PET-OMat-S (machine-learned potential) run on WNi6Zn in P4/mmm, +2% biaxial strain in the (001) plane finished: strain energy = 6.764 meV per atom, average of the two in-plane principal stresses (tension taken as positive) = 4.416 GPa
DFT (LDA) run on Sc3H2FBr3I3 in Cm, no. 8 (remark: doubtful) finished: me* = 1.83 m_0
PET-OMat-S (machine-learned potential) run on In2GaPSb2 in P3m1 finished: lowest zone-center optical phonon frequency (negative if imaginary) = 30.76 cm^-1, lattice thermal conductivity (κxx + κyy + κzz)/3 at room temperature = 8.904 W/m·K, in-plane (⊥ c) lattice thermal conductivity at room temperature = 9.014 W/m·K, lattice contribution to the c-axis thermal conductivity at room temperature = 8.685 W/m·K, isotopically pure lattice thermal conductivity κ_pure at room temperature, averaged over x, y and z = 8.975 W/m·K
DFT-PBEsol run on Rb3LuBr6 in R-3 (remark: without LO-TO splitting) finished: maximum zone-center phonon frequency (no LO-TO splitting) = 165 cm^-1
DFT-r2SCAN run on BaZnAl3 in I-4m2, no. 119 finished: cell volume per atom = 23.1 A^3/atom
MACE-MPA-0 (machine-learned potential) run on HfIrRhIn in I-4m2 (remark: without LO-TO splitting) finished: maximum zone-center phonon frequency (no LO-TO splitting) = 179 cm^-1
B1WC run on AgAlSnS4 in I-4, no. 82, +1.6% biaxial strain parallel to (001) finished: calculated band-gap energy = 2.61 eV
DFT-PBEsol run on TaTiN2 in Cmc21, on the lattice of TaWN2 finished: DOS within ~0.2 eV of EF = 0.631 states/eV per atom
DFT (LDA) run on CsKZrF6 in P312, no. 149, -4.5% biaxial strain parallel to (10-10) finished: strain energy = 5.510 meV per atom, average of the two in-plane principal stresses (tension taken as positive) = -0.950 GPa
DFT-HSE06 run on Pd2AgZn in Fm-3m, no. 225 finished: calculated band-gap energy = 0.00 eV
vdW-DF-C09 run on α-lithium aluminum oxide finished: calculated lowest direct band-gap energy E_dir = 6.265 eV
DFT-r2SCAN run on Sr2Au in Cmce, no. 64 finished: cell volume per atom = 42.5 A^3/atom
DFT-HSE06 run on ordered Cd0.5Hg0.25Zn0.25Se in Cm, no. 8 finished: calculated lowest direct band-gap energy E_dir = 1.089 eV
DFT-r2SCAN run on MgPb2SnS4 in P2/m finished: unit-cell parameter a = 7.031 angstrom, unit-cell parameter b = 4.053 angstrom, unit-cell edge length c = 7.094 angstrom, density = 5.961 g cm⁻³, average nearest-neighbor distance = 2.805 angstrom, angle between the a and c axes of the conventional cell = 109.1 °
PET-OMat-S (machine-learned potential) run on SrGa2 (strontium digallide) in P6/mmm, no. 191 finished: cell volume per atom = 26.4 A^3/atom
DFT-PBEsol run on TaZnGe2 in P4/mmm, no. 123 (remark: without LO-TO splitting) finished: maximum zone-center phonon frequency (no LO-TO splitting) = 223 cm^-1
AM05 run on Li2CdSiSe2Te2 in C2, no. 5 finished: calculated band-gap energy = 1.47 eV
HSE06+BSE run on CH2ClF (HCFC-31) in P21, no. 4, external pressure of 1 GPa finished: binding energy of the lowest zero-momentum exciton = 3.140 eV, lowest dipole-allowed exciton energy = 6.662 eV, index of refraction n at a wavelength of 589 nm accounting for electron-hole attraction = 1.629
DFT-PBEsol run on LiZn2ScSe4 in I-42m, no. 121 finished: cell volume per atom = 23.8 A^3/atom
WC run on ordered W0.5Mo0.5Co in Cmmm, no. 65, with the lattice vectors of TaMoCo2 finished: magnetization M = 0.00 μB/atom
MACE-MPA-0 (machine-learned potential) run on Sc2ZrN3 in Immm, no. 71 finished: formation energy = -1.94 eV per atom
MACE-MPA-0 (machine-learned potential) run on ordered Ag2HgSiTe2.5Se1.5 in P1, no. 1 finished: formation energy = -0.19 eV per atom
MACE-MPA-0 (machine-learned potential) run on Ti5Cu in Cmmm, no. 65 (remark: doubtful: it relaxed to a cell whose proportions differ from the given one's by over 8%) finished: Voigt–Reuss–Hill shear modulus = 32.03 GPa, aggregate Young's modulus Y (VRH) = 87.08 GPa, polycrystalline Poisson's ratio ν (Hill average) = 0.359, aggregate compressional wave velocity VP = 5.286 km s⁻¹, polycrystalline transverse sound velocity = 2.476 km s⁻¹, θD from elastic constants = 329.0 K
DFT-r2SCAN run on Ti2IrN in R-3m, no. 166 finished: calculated band-gap energy = 0.00 eV